Simulation summary

crystal	space group	system	theory	integrated spin magnetization in the atom's Voronoi volume [electrons]
monoclinic HfO₂	P2₁/c, #14	Lu(Hf)-Sn(Hf) complex, charge 0, spin 1/2, about C1 symmetry, nucleus: Sn with 6 O at 2.00 to 2.13 Å, part of the defect, 2.68 Å from the atom with the most spin	PBEsol on HSE06 geometries	-0.004
4H-SiC	P6₃mc, #186	S substituting for C neighboring vanadium substituting for Si, 4H polytype, charge +2, spin 1/2, on the quasi-cubic site of C and the quasi-cubic site of Si, about Cs symmetry, nucleus: Si with 4 C at 1.86 to 1.90 Å, 3.23 Å from the atom with the most spin, mean of 2 alike	PBEsol on HSE06 geometries	0.005